Computed values

wurtzite GaN (P63mc), As_N-V_Ga complex, total magnetization (μB): 0 for q = -1, 1 for q = -2
functional: r²SCAN
remark: the same atoms are lower as another defect; one charge is never the lowest (negative U); such energies were too low in their lab check
vertical photoionization energy (electron release from charge -2): 0.86 eV
vertical emission energy if radiative (hole capture at charge -2): 1.50 eV

monoclinic HfO2, F_O-V_O complex, on O bonded to 4 Hf at 2.20 Å on average and O bonded to 3 Hf at 2.08 Å on average, magnetization 1 μB per cell at charge 0 and 0 μB per cell at charge -1
functional: HISS
remark: such values missed their lab check
vertical photoionization energy (electron release from charge -1): 1.23 eV

InGaZnO4 (P2/m), Si on Ga's site next to a vacancy of O, with its cations ordered, on the O site with 1 Ga + 3 In neighbours at a mean 2.15 Å, net spin 0 μB at charge +3 and 1 μB at charge +2
functional: r²SCAN
remark: one charge is never the lowest (negative U); the pair isn't bound at some charges; such energies were too low in their lab check
vertical photoionization energy (electron release from charge +2): 0.92 eV
vertical emission energy if radiative (hole capture at charge +2): 0.88 eV

monoclinic ZrO2 (P21/c), point defect Si_Zr, total magnetization (μB): 1 for q = +1, 0 for q = 0, metastable minimum for q = +1
functional: HISS
remark: the host also self-traps holes; such values missed their lab check
vertical photoionization energy (hole release from charge +1): 2.81 eV

beta-Si3N4 (P63/m), point defect Rh_i, total magnetization (μB): 0 for q = -1, 1 for q = -2
functional: DD-r²SCAN
remark: one charge is never the lowest (negative U); such values missed their lab check
vertical photoionization energy (electron release from charge -2): 1.76 eV
vertical emission energy if radiative (hole capture at charge -2): 5.19 eV

4H-SiC (P63mc), vacancy of Si, on the quasi-cubic site of Si, net spin 2 μB at charge -2 and 1 μB at charge -3
functional: r²SCAN
remark: such energies were too low in their lab check
vertical photoionization energy (electron release from charge -3): 0.56 eV
vertical emission energy if radiative (hole capture at charge -3): 2.05 eV
vertical photoionization energy (hole release from charge -2): 2.60 eV

diamond cubic Si (Fd-3m), point defect N_i, total magnetization (μB): 1 for q = 0, 0 for q = -1, metastable minimum for q = -1
functional: HSE06
remark: such energies were too low in their lab check
vertical photoionization energy (electron release from charge -1): 0.33 eV
vertical emission energy if radiative (hole capture at charge -1): 0.81 eV

β-Ga2O3, V_O-V_O complex, at O sites with 3 Ga neighbors (average 1.91 Å) and 3 Ga neighbors (average 1.87 Å), spin moment 1 μB in the +1 charge state and 0 μB in the 0 charge state, with the 0 charge state in a metastable structure
functional: r²SCAN
remark: one charge is never the lowest (negative U); such energies were too low in their lab check
vertical photoionization energy (electron release from charge 0): 1.73 eV